First-principles data

r2SCAN+rVV10//rev-vdW-DF2 gives the reaction Mo(cyclo[C(CHCH3)CHCHCHCHCH])(PhEt)* → Mo(PhEt)* + cyclo[C(CHCH3)CHCHCHCHCH]* on Mo(110) (PhEt: ethylbenzene) (remark: the same calculation in rev-vdW-DF2 missed its lab check; the barrier may be far too high, as the path may not begin at the reactant's lowest pose) an activation barrier from the adsorbed reactant of 0.85 eV.
RPBE//rev-vdW-DF2 gives the bond scission of adsorbed SiH3OCH3 that gives CH3O* and SiH3* on the Si-terminated (10-12) surface of NbSi2 (remark: the barrier may be too low, as DFT didn't follow the whole path) an activation barrier from the adsorbed reactant of 0.26 eV and an energy of the transition state relative to the gas-phase reactant of 0.00 eV.
RPBE//rev-vdW-DF2 predicts that the dissociation of adsorbed CH2CH into adsorbed CH2C and adsorbed H on the Ru/Si-terminated (110) surface of CsCl-type RuSi has an activation barrier from the adsorbed reactant of 0.30 eV.
r2SCAN+rVV10//rev-vdW-DF2 gives the reaction Ru(PhEt)(chd)* → Ru(cyclo[CH2CHCHCHCHCH])(PhEt)* + H* on Ru(0001) precovered with 1.3 PhEt per nm² (1.59 nm² cell, PhEt: ethylbenzene, chd: 1,3-cyclohexadiene) (remark: the same calculation in rev-vdW-DF2 missed its lab check on clean surfaces' barriers) an activation barrier from the adsorbed reactant of 0.80 eV and an energy of the transition state less that on the clean surface, both relative to the gas of 0.25 eV.
rev-vdW-DF2 gives the reaction Al(CH2CHCH2)(CH3)* → Al(CH3)* + CH2CHCH2* on Al/Co-terminated CoAl(110) (remark: this method missed its lab check) an activation barrier from the adsorbed reactant of 0.19 eV.
rev-vdW-DF2 predicts that CH3* + CH2* formation from C2H5* on the (210) plane of TiSi with a terminating Si layer (unit cell edges b < c < a) (remark: this method missed its lab check) has an activation barrier from the adsorbed reactant of 1.43 eV.
RPBE//rev-vdW-DF2 gives the reaction CCN* → CN* + C* on Rh(111) an activation barrier from the adsorbed reactant of 1.50 eV.
RPBE//rev-vdW-DF2 gives the surface reaction NH3(ads) → NH2(ads) + H(ads) on C49-TiSi2(021) with Si termination (lattice parameters a < c < b) an activation barrier from the adsorbed reactant of 0.72 eV and an energy of the transition state relative to the gas-phase reactant of 0.43 eV.
r2SCAN+rVV10//rev-vdW-DF2 gives ligand dissociation (Al(CH3CH(CH2)CH3)3I* → Al(CH3CH(CH2)CH3)2I* + CH3CH(CH2)CH3*) on the Al/Sc termination of Al3Sc(111) (remark: the same calculation in rev-vdW-DF2 missed its lab check; an adsorbate has partly split) an activation barrier from the adsorbed reactant of 0.49 eV.
r2SCAN+rVV10//rev-vdW-DF2 gives Al–ligand bond cleavage in adsorbed Al(N(CH3)2)3Cl yielding surface-bound Al(N(CH3)2)2Cl and N(CH3)2 fragments on Al-terminated RuAl(100) (remark: the same calculation in rev-vdW-DF2 missed its lab check) an activation barrier from the adsorbed reactant of 0.70 eV.
optB88-vdW//rev-vdW-DF2 gives HF_ads → F_ads + H_ads on Al3Ti(110), Al-terminated (remark: the same calculation in rev-vdW-DF2 missed its lab check) an activation barrier from the adsorbed reactant of 0.16 eV and an energy of the transition state relative to the gas-phase reactant of -0.11 eV.
optB88-vdW//rev-vdW-DF2 predicts that the reaction W(CH3C(CH2)(CH3)N)((CH3)3CN)(N(CH3)2)2* → W((CH3)3CN)(N(CH3)2)2* + CH3C(CH2)(CH3)N* on Si-terminated tetragonal WSi2(112) (remark: the same calculation in rev-vdW-DF2 missed its lab check) has an activation barrier from the adsorbed reactant of 1.51 eV.
rev-vdW-DF2 gives the reaction C2H4* → CH2CH* + H* on Ir(111) (remark: this method missed its lab check) an activation barrier from the adsorbed reactant of 0.28 eV and an energy of the transition state relative to the gas-phase reactant of -1.11 eV.
rev-vdW-DF2 gives the decomposition AlBrCl2* → AlBrCl* + Cl* over Al-terminated γ-TiAl(110) (remark: this method missed its lab check) an activation barrier from the adsorbed reactant of 0.19 eV and an energy of the transition state relative to the gas-phase reactant of -1.85 eV.
rev-vdW-DF2 predicts that the reaction SiHBr2* → SiBr2* + H* on Si-terminated ZrSi2(021) (axes c < a < b) (remark: this method missed its lab check) has an activation barrier from the adsorbed reactant of 0.32 eV.
RPBE//rev-vdW-DF2 gives the reaction CH3C(CH2)NH2* → CH2C(CH2)NH2* + H* on Al-terminated θ-CuAl2(001) an activation barrier from the adsorbed reactant of 1.43 eV and an energy of the transition state relative to the gas-phase reactant of 0.51 eV.
RPBE//rev-vdW-DF2 predicts that dissociation of adsorbed CH2C into CHC* and H* on Si-terminated CoSi2(111) has an activation barrier from the adsorbed reactant of 1.31 eV.
rev-vdW-DF2 predicts that the dissociation step *CH3N(C)CH → *CH3NC + *CH on the (110) facet of W (remark: this method missed its lab check) has an activation barrier from the adsorbed reactant of 0.52 eV.
optB88-vdW//rev-vdW-DF2 predicts that the reaction SiH3Cl* → SiH2Cl* + H* on Ni/Si-terminated NiSi(111) precovered with 2.6 Si per nm² (1.16 nm² cell) (remark: the same calculation in rev-vdW-DF2 missed its lab check on clean surfaces' barriers) has an activation barrier from the adsorbed reactant of 0.38 eV, a reverse activation barrier from the separately adsorbed products of 1.06 eV and an energy of the transition state relative to the gas-phase reactant of -0.03 eV.
optB88-vdW//rev-vdW-DF2 gives dissociation of adsorbed AlH2Cl into AlH2* and Cl* on Al-terminated Al3Ta(110) (remark: the same calculation in rev-vdW-DF2 missed its lab check; the top lies below the separated reactants or products) an activation barrier from the adsorbed reactant of 0.54 eV and an energy of the transition state relative to the gas-phase reactant of -1.52 eV.
rev-vdW-DF2 predicts that the reaction Pt(MeCp)(CH3)* → Pt(MeCp)* + CH3* on Si-terminated PtSi(011) (axes b < a < c) (remark: this method missed its lab check) has an activation barrier from the adsorbed reactant of 0.19 eV.
rev-vdW-DF2 gives the reaction Ti(CH3CH(CH3)O)2(NH3)* → Ti(CH3CH(CH3)O)2(NH2)* + H* on N/Ti-terminated TiN(100) (remark: this method missed its lab check; the barrier may be too low, as DFT didn't follow the whole path) an activation barrier from the adsorbed reactant of 0.45 eV.
r2SCAN+rVV10//rev-vdW-DF2 gives the reaction Si2H6* → SiH3SiH2* + H* on Si-terminated tetragonal MoSi2(112) precovered with 19.4 Mo per nm² (1.24 nm² cell) (remark: the same calculation in rev-vdW-DF2 missed its lab check on clean surfaces' barriers; the surface itself rearranges; the layer rearranges into a lower form than its reference; an adsorbed state may be short-lived; it may split as it lands; only an estimate, as no saddle converged) an activation barrier from the adsorbed reactant of 0.08 eV.
r2SCAN+rVV10//rev-vdW-DF2 gives dissociation of adsorbed SiH3 into SiH2* and H* on Si-terminated Mo5Si3(110) (remark: the same calculation in rev-vdW-DF2 missed its lab check) an activation barrier from the adsorbed reactant of 0.59 eV.
optB88-vdW//rev-vdW-DF2 predicts that the splitting of surface-bound Ta(CH3)Cl into surface-bound TaCl and CH3 on the nitrogen-terminated (10-11) face of the epsilon phase of TaN (remark: the same calculation in rev-vdW-DF2 missed its lab check) has an activation barrier from the adsorbed reactant of 0.60 eV.
optB88-vdW//rev-vdW-DF2 gives the reaction Ni(CH3CH(CH3)NC(CH3)NC(CH3)CH3)* → Ni* + CH3CH(CH3)NC(CH3)NC(CH3)CH3* on Al/Ni-terminated NiAl(110) (remark: the same calculation in rev-vdW-DF2 missed its lab check) an activation barrier from the adsorbed reactant of 0.68 eV.
optB88-vdW//rev-vdW-DF2 gives the reaction BC* → B* + C* on Al/Ir-terminated IrAl(110) (remark: the same calculation in rev-vdW-DF2 missed its lab check) an activation barrier from the adsorbed reactant of 1.35 eV.
optB88-vdW//rev-vdW-DF2 gives acac(ads) → CH3C(O)CC(CH3)O(ads) + H(ads) on RhAl(110) with mixed Al/Rh termination (acac: acetylacetonate) (remark: the same calculation in rev-vdW-DF2 missed its lab check) an activation barrier from the adsorbed reactant of 0.45 eV.
rev-vdW-DF2 gives SiF2CH3* → CH3* + SiF2* on Si-terminated IrSi(011) (lattice parameters b < a < c) (remark: this method missed its lab check) an activation barrier from the adsorbed reactant of 0.66 eV.
r2SCAN+rVV10//rev-vdW-DF2 predicts that dissociation of adsorbed SiBrI into SiBr* and I* on Si-terminated Mo3Si(110) (remark: the same calculation in rev-vdW-DF2 missed its lab check) has an activation barrier from the adsorbed reactant of 0.18 eV.
rev-vdW-DF2 predicts that the surface reaction CH3NCH2* → CH2NCH2* + H* on the Ni-terminated δ-Ni2Si(100) surface (axes b < a < c) (remark: this method missed its lab check) has an activation barrier from the adsorbed reactant of 0.65 eV and an energy of the transition state relative to the gas-phase reactant of -0.85 eV.
optB88-vdW//rev-vdW-DF2 gives CH3CH2CH2C(a) → CH3CH2CHC(a) + H(a) on the Ni(111) facet (remark: the same calculation in rev-vdW-DF2 missed its lab check) an activation barrier from the adsorbed reactant of 0.85 eV.